Computed values

HSE06 ΔSCF on r²SCAN+rVV10 geometries gives a Br atom (bonded to Hf; Br-Hf 2.56 Å; one of 2 alike) of intact adsorbed HfBr4 on a-SiO2 with 2.1 OSiMe3/nm² and 2.1 OH/nm² (adsorbed at a surface density of 0.69 × 10¹⁴ per cm²) (remark: its lab check passed, but had no case like this; one small patch, and a learned potential made the glass; the surface is metastable, as it has a lower form) a Br 3d5/2 core-level binding energy (CLBE, from the surface's pre-adsorption vacuum level, aligned to one measured peak) of 73.39 eV.